First-principles data

HSE06 on r²SCAN+rVV10 geometries predicts that tetragonal P42/nmc ZrO2 (+3% biaxial strain relative to the polar phase's (101) plane, lowest-energy orientation for this phase) (remark: not checked against measurements; the tetragonal cell is distorted, and is tetragonal only on average) has a calculated band gap of 5.7 eV.
r²SCAN+rVV10 predicts that the (110) 180° domain wall in orthorhombic Pca21 Hf0.5Zr0.5O2 (with the tetragonal pattern kept and the polar layers shifted by half a cell, cations ordered in planes that alternate along b) (remark: not checked against measurements) has a calculated band gap (of a single domain, on the supercell's k-mesh) of 4.6 eV, a calculated band gap (with the walls, on the supercell's k-mesh) of 4.4 eV, a valence-band edge shift with respect to the single domain of 0.14 eV and a conduction band minimum relative to that of a single domain of -0.07 eV.
HSE06 on r²SCAN+rVV10 geometries gives a rutile-type TiO2–SiO2 superlattice with (110) interfaces (1 and 3 cation planes in turn, stress-free, space group Pmm2) (remark: not checked against measurements) a calculated band gap of 2.9 eV.
r²SCAN+rVV10 gives a rutile TiO2 supercell (16 formula units) containing 1 oxygen vacancy and 2 Ga substituting for Ti (lowest-energy configuration found, relaxed to zero stress, space group Cm) (remark: not checked against measurements) a calculated band gap of 2.4 eV.
HSE06 gives In-substituted m-phase HfO2 (P21/c) with an In cation fraction of 12.5% and a compensating O-vacancy fraction of 3.12% (stress-free, Hf28In4O62 SQS supercell, one configuration) (remark: not checked against measurements) a calculated band gap (counting any defect levels) of 5.2 eV.
PBEsol predicts that S-alloyed anatase TiO2 with 1 S on the O sublattice per 8 formula units (cell and ions fully relaxed at 0 GPa, P1) (remark: not checked against measurements; functionals give different space groups) has a calculated band gap of 1.5 eV.
HSE06 on r²SCAN+rVV10 geometries predicts that tetragonal (P42/nmc) Hf0.5Zr0.5O2 with Ti on 12.5% of the cation sites (clamped to the polar phase's (111) plane at 0% biaxial strain, in its own lowest orientation, one quasi-random Hf14Zr14Ti4O64 cell) (remark: not checked against measurements; the tetragonal cell is distorted, and is tetragonal only on average) has a calculated band gap (counting any defect levels) of 4.9 eV.
HSE06 on r²SCAN+rVV10 geometries predicts that antipolar orthorhombic (Pbca) HfO2 with Ce on 6.25% of the cation sites (clamped to the polar phase's (001) plane at -2% biaxial strain, in its own lowest orientation, one quasi-random Hf30Ce2O64 cell) (remark: not checked against measurements) has a calculated band gap (counting any defect levels) of 4.2 eV.
HSE06 on r²SCAN+rVV10 geometries predicts that wurtzite GaN alloyed with La at 33.3% of the cation sites ((0001) epitaxial film, -1% biaxial strain, alloy modeled by one Ga32La16N48 SQS) (remark: this method missed its lab check) has a calculated band gap (counting any defect levels) of 2.3 eV.
G0W0@r²SCAN on r²SCAN+rVV10 geometries predicts that HfO2 in space group Pca2₁ (No. 29) ((001) film, -2% epitaxial strain) (remark: not checked against measurements) has a calculated band gap of 6.5 eV.
r2SCAN gives zinc blende Ga0.75Sc0.25N with B on 2.08% of the cation sites (stress-free, one quasi-random Ga35Sc12BN48 cell) (remark: the same calculation in HSE06 missed its lab check) a calculated band gap (counting any defect levels) of 2.8 eV.
HSE06 predicts that HfO2:Al,Ce (P21/c monoclinic), Al on 6.25% and Ce on 3.12% of cation sites, compensating vacancies on 1.56% of O sites (stress-free, Hf29Al2CeO63 SQS supercell, one configuration) (remark: not checked against measurements) has a calculated band gap (counting any defect levels) of 4.1 eV.
DD-PBE0 on r²SCAN+rVV10 geometries gives SrHfO3 in its perovskite form ((110) film, -2% biaxial epitaxial strain, Pnma) (remark: not checked against measurements) a calculated band gap of 6.5 eV.
HSE06 on r²SCAN+rVV10 geometries predicts that aluminum-doped tetragonal Hf0.5Zr0.5O2 (P42/nmc), 6.25% of cation sites, with O vacancies on 1.56% (compensating) plus 3.12% (uncompensated) of O sites (stress-free, Hf15Zr15Al2O61 SQS supercell, one configuration) (remark: not checked against measurements) has a calculated band gap (counting any defect levels) of 2.0 eV.
LDA gives wurtzite BeO with Zn on 16.7% of the cation sites (stress-free, one quasi-random Be40Zn8O48 cell) (remark: the same calculation in HSE06 missed its lab check) a calculated band gap (counting any defect levels) of 4.9 eV.
HSE06 predicts that Y,Gd-codoped t-HfO2 (P42/nmc) with 6.25% Y and 6.25% Gd on the cation sublattice and 3.12% of O sites vacant for charge compensation (stress-free, Hf28Y2Gd2O62 SQS supercell, one configuration) (remark: not checked against measurements; the tetragonal cell is distorted, and is tetragonal only on average; 4f levels left out) has a calculated band gap (counting any defect levels) of 6.0 eV.